Computed values

Compound  Symmetry  Case  Theory  Remark  Result
diamond-cubic Si (Fd-3m) with 3.12% of its atoms replaced by Zn (1.5×10²¹ cm⁻³)  -  periodic doping, neutral charge state, lattice vectors held at pristine r2SCAN values, -43m symmetry at the dopant  DFT-r2SCAN  not checked against measurements; the moment in the relaxation may come from a coarse k-mesh  spin magnetic moment per dopant atom 0.87 μB
CH3OH(ads) → CH3O(ads) + H(ads) on Ru(0001) at a Cl precoverage of 5.9 nm⁻²  -  in-plane cell area 1.02 nm²  rev-vdW-DF2  not checked against measurements  energy change of the surface reaction, each species adsorbed on its own 0.05 eV
diffusion of Si along the coincidence interface between Rh(111) and N-terminated TiN(111)  -  coincidence-site match of 16:13 surface cells, θ = 13.9°, TiN strain -0.4%, -0.4%  DFT-r2SCAN  this method missed its lab check; an idealized interface  Em of the substitutional Si–Rh vacancy pair along [-101] 1.40 eV; Em of the substitutional Si–Rh vacancy pair along [1-21] 1.40 eV
parallel bilayer of Bi2Te3 in AbCaB CaBcA stacking  -  registry given bottom first, anions in caps  optB86b-vdW  not checked against measurements  vacuum-aligned VBM (upper-side vacuum) -5.158 eV; CBM vs. vacuum (top surface) -4.550 eV
4H-SiC  P63mc  C on Si's site next to F on C's site, 4H polytype, charge +2, Cs symmetry, local vibrational mode: the 2nd highest of 3, mostly of atoms other than the defect's C and F, in a phonon gap  DFT-r2SCAN  -  fraction of the mode's kinetic energy on one C atom 1.57 Å from the defect C (largest among 3 such atoms) 0.23; squared amplitude of the normalized mass-weighted eigenvector on a nearby C atom (larger value of 2 such atoms) 0.21; 2nd largest fractional contribution to the kinetic energy of the mode among the 3 carbon atoms 1.57 Å from the defect's carbon atom 0.13; modal KE fraction (nearby C, lower value of 2) 0.09; 3rd largest fractional contribution to the kinetic energy of the mode among the 3 carbon atoms 1.57 Å from the defect's carbon atom 0.02
H adatom on the Rh(211) surface with an initial CO areal density of 9.4 nm⁻²  -  in-plane cell area 1.07 nm²  RPBE//rev-vdW-DF2  the same calculation in rev-vdW-DF2 missed its lab check on clean surfaces  formation energy E_f with respect to gaseous H2 0.03 eV; adsorption energy penalty vs. the clean surface (positive = weaker binding) 0.46 eV
monoclinic HfO2  -  complex formed by substitutional sulfur on the oxygen site and the fluorine interstitial, charge 0, spin 1/2, on the O site with 3 Hf at a mean 2.08 Å, about C1 symmetry, nucleus: S with 3 O at 2.24 to 2.53 Å, 4 Hf at 2.45 to 2.64 Å and 1 F at 2.54 Å, part of the defect and with the most spin  r²SCAN on HSE06 geometries  this charge is never the stable one  quadrupole coupling constant (QCC) eQV_zz/h for sulfur-33 -27.9 MHz; Voronoi spin population of the atom 0.500 electrons
α-cristobalite SiO2(101) with 4.9 single silanols per nm²  -  band of the bend of NH bonded to N and Ru (mixed with the twist of NH2 bonded to N and Ru; the higher in wavenumber of 2 such; one mode per cell) at the reacting site after the step O-Ru(EtCp)* + N2H4 → O-Ru(NHNH2)* + EtCpH (earlier: Ru(EtCp)(dmpd) binds at O-H and loses dmpd as Hdmpd; dmpd = 2,4-dimethylpentadienyl), 1.6 nm² cell  r²SCAN+rVV10  such values missed their lab check in r2SCAN+rVV10; the product may have lower forms  band position (harmonic approximation) 1401 1/cm; ν̃_harm with H replaced by ²H 1082 1/cm
one Cs atom on free-standing monolayer 1H-MoTe2 with one Te vacancy in the upper face  -  -  RPBE on r²SCAN+rVV10 geometries  not checked against measurements  activation energy for passing through the sheet from above, starting from the landing site 4.30 eV; permeation barrier through the sheet from the lower side, relative to the adsorption site where the atom lands 3.48 eV
a parallel bilayer of CdBr2 in AbC BcA stacking  -  sites lettered from the bottom, anions in capitals  r²SCAN+rVV10  -  interlayer distance between facing atomic planes 3.192 Å; rigid-layer shear mode frequency 13.1 1/cm; wavenumber of the rigid-layer breathing mode 26.3 1/cm
Al2O3 on (0001)-oriented Al0.25Ga0.75N  -  N atom (bonded to 1 Al at 1.90 Å and 3 Ga at 1.96 to 1.97 Å; 3.5 Å from the defect's centre; 3.5 Å into the Al0.25Ga0.75N from the interface at the N face (000-1) of Al0.25Ga0.75N) at an N dangling bond (backed by three Ga) with S in place of the N (charge 0; 0.5 Å into the Al0.25Ga0.75N from the interface at the N face (000-1) of Al0.25Ga0.75N) in a stack  PBEsol ΔSCF on HSE06 geometries  atoms' shifts narrowly missed their lab check; one small model of the interface; the glass has partly ordered  defect-induced shift in the N 1s binding energy of the same atom 0.08 eV; initial-state contribution to the N 1s core-level shift relative to the same atom without the defect 0.13 eV; final-state contribution to the N 1s core-level shift relative to the same atom without the defect -0.05 eV
CuCl(110)  -  reaction Cu* + Cl* + N2H4(g) → Cu vacancy + CuCl(N2H4)(g) at a top Cu atom (originally bonded to 3 Cl), 1.60 nm² cell  r²SCAN+rVV10  not checked against measurements; the whole slab distorted, so it may not be the real surface  overall reaction energy per atom removed 0.97 eV
gallium substituting for silicon near the interface of amorphous SiO2 on amorphous InGaZnO4  -  a-SiO2 side, 5.7 Å from interface 2, site with 4 O nearest neighbors  DFT-HSE06  one site in one model  integrated spin density in charge state 0 1 μB; d(Ga–O), shortest bond of the Ga atom, q = 0 1.745 Å; IAO charge on the gallium atom (q = 0) 1.25 e; largest Hirshfeld-projected spin on any one atom, an O atom, charge state 0 0.49 μB
cleavage of MoCl4* into MoCl3* + Cl* on a Mo3Si(110) slab terminated by Si and pre-covered by 7.4 CH3 per nm²  -  in-plane cell area 1.35 nm²  harmonic transition-state theory on optB88-vdW//rev-vdW-DF2  the same calculation in rev-vdW-DF2 missed its lab check on clean surfaces' barriers; the layer has a lower arrangement that the search missed; the layer rearranges into a higher form than its reference, and a lower one may exist; may be too fast, as any rise to the separated fragments isn't counted  log₁₀ of the forward rate constant kf (s⁻¹) at 200 °C -6.5; log₁₀ of the forward rate constant kf (s⁻¹) at 300 °C -3.8; log₁₀ of the forward rate constant kf (s⁻¹) at 400 °C -1.9; log10 of the reactive sticking coefficient at 300 °C, neglecting site blocking by the layer -16.2
intermediate in the aqueous oxidation of the Si-C bond of Si(OH)2F-CH3 (a cluster model of a low-k organosilicate) by peracetic acid  -  3 further explicit waters, etchant at 1 mol/L, multistep oxidation; at this point: adduct  ωB97M-V/SMD//B3LYP-D4  -  Si–C(leaving group) Wiberg bond index 0.77; intrinsic atomic orbital partial charge on the central silicon atom 1.83 e; IAO partial charge of the leaving carbon atom -0.93 e
non-crystalline GeS2  -  reaction Ge-S + H2 → Ge-H + H-S of one molecule with one Ge-S bond, for cleavage of one 2.25 Å bond selected for a low transition-state energy, where the attacked Ge has 4 S neighbors and the departing S has 2 Ge neighbors, with an Ge–S–Ge angle of 104°  rev-vdW-DF2 on r²SCAN+rVV10 geometries  barely checked against measurements; a learned potential made the glass; other bonds change too; probably about 0.2 eV too low, to judge by coupled cluster on molecules; the highest of 2 saddles; includes a lasting rearrangement of the glass; a higher saddle may lie on the way  transition-state energy relative to the gas-phase molecule and pristine glass 0.65 eV
rutile GeO2  P42/mnm  vanadium (V, which isn't a vacancy) on Ge's site, charge 0, spin 1/2, about D2h symmetry, nucleus: V with 6 O at 1.91 to 1.92 Å, part of the defect and with the most spin  DFT-HSE06  transition-metal guests' couplings missed their lab check; the orbital term is left out, and may be large  ⁵¹V isotropic HFCC -105 MHz; dipolar ⁵¹V hyperfine coupling T (A∥ = a_iso + 2T) -109 MHz
Hf interface diffusion at the Ru(0001) ∥ TiN(111) CSL interface (Ti termination)  -  coincidence-site match of 16:13 surface cells, θ = 13.9°, TiN strain 0.3%, 0.3%  DFT-PBEsol  the same calculation in r2SCAN missed its lab check; an idealized interface  ΔE_sub of Hf relative to the most stable Hf state there 0.00 eV; energy of the Hf–vacancy complex on Ru sites above the most stable Hf configuration there 1.49 eV
amorphous In-Ga-Zn oxide (In:Ga:Zn = 1:1:2)  -  O atom (bonded to 1 In, 1 Ga and 1 Zn; to 2 In, 1 Ga and 1 Zn without the defect; 2.58 Å from the defect) at an O vacancy (charge +2; the missing O was bonded to 1 Ga and 3 Zn; nearest metals Zn at 2.1 Å, Zn at 2.3 Å, Ga at 2.9 Å, Zn at 2.9 Å and Zn at 3.4 Å)  HSE06 on r²SCAN geometries  such values missed their lab check; a learned potential made the glass  ¹⁷O C_Q 3.89 MHz
diffusion of N along the Σ11 (113)[1-10] symmetric tilt GB in fcc Ir  -  -  DFT-r2SCAN  this method missed its lab check  activation enthalpy of diffusion in the [1-10] direction, including any defect formation enthalpy 1.25 eV; activation enthalpy of diffusion in the [33-2] direction, including any defect formation enthalpy 1.54 eV; minimum activation energy over directions, referenced to bulk diffusion -1.01 eV; activation energy in the easiest direction minus the bulk value, plus the segregation energy -1.51 eV
pristine monoclinic ZrO2(-111)  -  P atom (in Cl2P; bonded to 2 Cl, and to O of the surface) of reacted PCl3 (split into Cl2P (on O and Zr) and Cl (on Zr)), surface concentration Γ = 0.75 nm⁻²  r²SCAN ΔSCF on r²SCAN+rVV10 geometries  its lab check passed, but had no case like this; other products may be lower  P 2p3/2 core-level binding energy (CLBE, from the surface's pre-adsorption vacuum level, aligned to one measured peak) 138.36 eV
B1 MgO  -  substitutional nitrogen on the oxygen site, charge +4, Cs symmetry, local vibrational mode: the 3rd highest of 4, mainly a stretch of Mg-N  DFT-r2SCAN  may lie within the host's longitudinal optical band  squared amplitude of the normalized mass-weighted eigenvector on an O atom close to the defect 0.44; mode KE fraction on one Mg (1.96 Å from defect N) 0.26; fraction of the mode's kinetic energy localized on the defect's N atom 0.10
hexagonal Pd2Si  P-62m  substitutional antimony on the palladium site, lowest-energy inequivalent site, rich limits bounded by the elemental phases or spontaneous vacancy formation, competing compounds not considered  DFT-r2SCAN  not checked against measurements  solution energy of Sb under Pd-rich conditions, relative to bulk Sb 1.96 eV; solution energy of Sb under Si-rich conditions, relative to bulk Sb 0.92 eV
α-GaN  -  molybdenum interstitial, charge +4, atom: N with 1 Mo at 1.75 Å and 3 Ga at 2.03 to 2.21 Å, 1.8 Å from the defect  DFT-r2SCAN  -  ground-state Bader charge of N -1.28 e; Δq_Bader(N) relative to the pristine bulk 0.33 e